Interstitial S (S_i) in cubic palladium (Fm-3m, cubic) (most stable position, S coordination: 6 Pd) was studied in DFT-r2SCAN (remark: run without spin, though r2SCAN would give the crystal moments), where its lowest of the three local vibrational mode energies of S (host atoms fixed) equals 51 meV, its energy quantum of the second-highest of the three localised sulfur vibrations with the host held fixed equals 51 meV and its energy of the highest of the three local vibrational modes of S in a frozen host lattice equals 51 meV.
Within DFT-r2SCAN, S interstitial migration in cubic scandium trialuminide (Pm-3m, cubic) (at the highest-energy saddle point for 3D diffusion, S coordinated by 3 Al and 2 Sc) is found to have a ħω of S (softer of two modes perpendicular to the path, fixed host) of 38 meV and an upper local-mode energy ħω_⊥ of sulfur transverse to the path (frozen host) of 59 meV.
Within DFT-r2SCAN, S migration by the interstitial mechanism in Cu (Fm-3m) (at the highest saddle for diffusion in three dimensions, S next to 6 Cu, host Cu displaced off the lattice sites) is found to have a ħω of S (softer of two modes perpendicular to the path, fixed host) of 28 meV and an upper local-mode energy ħω_⊥ of sulfur transverse to the path (frozen host) of 64 meV.
Within DFT-r2SCAN, S migration by the interstitial mechanism in RuSi (Pm-3m) (at the highest saddle for diffusion in three dimensions, S next to 3 Si and 2 Ru) is found to have a ħω of S (softer of two modes perpendicular to the path, fixed host) of 60 meV and an upper local-mode energy ħω_⊥ of sulfur transverse to the path (frozen host) of 75 meV.
Within DFT-r2SCAN, the bound vacancy–sulfur pair in cubic molybdenum (Im-3m, cubic) (S coordinated by 13 Mo) is found to have a lowest of the three local vibrational mode energies of S (host atoms fixed) of 18 meV, an energy quantum of the second-highest of the three localised sulfur vibrations with the host held fixed of 19 meV and an energy of the highest of the three local vibrational modes of S in a frozen host lattice of 19 meV.
S interstitial migration in cubic titanium mononitride (Fm-3m, cubic) (kick-out configuration with S in place of N at the energy minimum, taken at the highest saddle for 3D migration, with 2 N and 2 Ti around S) was studied in DFT-r2SCAN, where its ħω of S (softer of two modes perpendicular to the path, fixed host) equals 32 meV and its upper local-mode energy ħω_⊥ of sulfur transverse to the path (frozen host) equals 90 meV.